- the reaction Si2H6* + Cl* → SiH3SiH2* + HCl* on Si-terminated MnP-type RhSi(011) (axes b < a < c) precovered with 8.8 Cl per nm², 1.58 nm² cell: rev-vdW-DF2 (remark: this method missed its lab check on clean surfaces' barriers; the clean surface was searched harder than the layer; DFT didn't follow the whole path; it binds differently on the clean surface) ETS(covered) − ETS(clean), both relative to the gas phase 1.05 eV
- SiH2Cl2* dissociation into SiH2Cl* and Cl* on Si-terminated Mo3Si(110) with 14.8 preadsorbed F atoms per nm², 1.35 nm² surface supercell: harmonic transition-state theory on RPBE//rev-vdW-DF2 (remark: the layer has a lower arrangement that the search missed; the surface itself rearranges; counts from the reactant's rearranged layer; the top may be too high, as its layer is in a higher form than the reactant's; may include a further rebuilding of the surface) base-10 logarithm of the reaction probability per incident gas molecule at 300 °C, if not blocked by the layer -35.8
- bare InP(111)A(2×2) slab, reaction As4(g) → As4* (adsorption of a growth species), surface cell area 1.80 nm²: rev-vdW-DF2//r²SCAN+rVV10 (remark: not checked against measurements) reaction energy for adsorption (negative if exothermic) -0.62 eV
- bare wurtzite ZnO(10-10), band of the Mo-O stretch of O bonded to Mo (one mode per cell) at the reacting site after the step MoO2Cl2 → MoO2Cl* + Cl*, 1.3 nm² supercell: rev-vdW-DF2 (remark: such values missed their lab check in r2SCAN+rVV10; the product may have lower forms) harmonic wavenumber 1005 1/cm
- clean monoclinic WO3(001) surface, etch step HF(g) → F (on 1 W) + H (on 1 O) (HF splitting its H-F bond, starting over W and O), surface unit cell of 1.08 nm²: HSE06-D3(BJ)//r²SCAN+rVV10 (remark: not checked against measurements; the product is barely a minimum) backward reaction barrier 0.01 eV
- amorphous 3:1:1 indium-gallium-zinc oxide, O atom (bonded to 1 In and 2 Ga; 3.64 Å from the defect) at interstitial H (charge -1; as H on metal; nearest metals Ga at 1.8 Å, In at 1.9 Å, Zn at 3.0 Å, In at 3.4 Å and In at 3.4 Å): r2SCAN (remark: not checked against measurements; a learned potential made the glass; usually not the lowest form at this charge; without the cell's charged background, about 0.2 eV higher per unit of positive charge; with the core hole its sign may differ) initial-state O 1s binding energy relative to the average for oxygen in the defect-free film -0.07 eV, initial-state O 1s core-level shift (CLS) from the same atom's binding energy in the pristine structure -0.28 eV
- Mg3CdTe4 [P-43m], Nb on Cd's site, an ordered alloy: HSE06 photoluminescence linewidth at 300 K for recombination of a valence-band hole with the defect in charge state 0 0.30 eV
- HfO2 [Pca21], Y on Hf's site next to a vacancy of O, in its lowest form at each charge: HSE06 (remark: not checked against measurements) lowest eigenvalue of the elastic dipole tensor in charge state -1, with the Fermi level at the VBM (positive for lattice expansion) 3.9 eV, median eigenvalue of Pij for q = -1 and EF = Ev (positive = lattice expansion) 6.6 eV, P1 in the -1 charge state for EF = Ev (elastic dipole principal values ordered P1 ≥ P2 ≥ P3, positive for dilatation of the crystal) 10.1 eV
- SiH4* dissociating into SiH3* and H* on Ni/Si-terminated NiSi (111) precovered with 1.9 1-dimethylamino-2-propoxide per square nanometre, 1.54 nm² cell, dmap: 1-dimethylamino-2-propoxide: harmonic transition-state theory on r²SCAN+rVV10//rev-vdW-DF2 (remark: the same calculation in rev-vdW-DF2 missed its lab check on clean surfaces' barriers; an adsorbed state may be short-lived; the layer has a lower arrangement that the search missed) lg(k_fwd/s⁻¹) at 200 °C 7.8, lg(k_fwd/s⁻¹) at 300 °C 8.6, lg(k_fwd/s⁻¹) at 400 °C 9.2
- Mn/V(110), single adatom at a close-packed step: PBEsol (remark: the same calculation in r2SCAN+rVV10 missed its lab check on barriers; functionals disagree on its spin) migration barrier on the upper terrace, by hopping 0.168 eV, activation energy for adatom hopping along the foot of the step 0.259 eV, exchange barrier for interlayer transport down the step, measured from the upper-edge site 0.183 eV, ES barrier for descent by exchange, E_saddle(step) − E_saddle(terrace) -0.043 eV
- sinoite (disilicon dinitride oxide), complex of oxygen-site fluorine and silicon-site aluminum (F_O–Al_Si), charge -1, spin 1/2, about C1 symmetry, nucleus: N with 3 Si at 1.71 to 1.78 Å, 1.78 Å from the atom with the most spin: PBEsol on HSE06 geometries (remark: this charge is never the stable one) isotropic part of the nitrogen-14 hyperfine tensor 50.3 MHz, axial part b of the ¹⁴N hyperfine interaction (A∥ = a_iso + 2b) 4.42 MHz, ¹⁴N NQCC -2.05 MHz, site spin magnetisation (Voronoi-cell integration) 0.104 electrons
- the first transition state in the aqueous cleavage of the Si-Si bond of Si(OH)F-Si on an edge of a ten-atom cage cut from silicon and capped with H, as on a (100) face (a cluster model of silicon) by water (helped by NH3), 3 further explicit waters, etchant at 1 mol/L, associative path; at this point: Si-O forms and H transfer: ωB97M-V/SMD//B3LYP-D4 bond order (Wiberg) of the Si–Si linkage to the departing fragment 0.91, IAO charge on the central Si atom 1.15 e, IAO atomic charge on the departing Si atom -0.01 e, WBI of the forming Si–O bond 0.26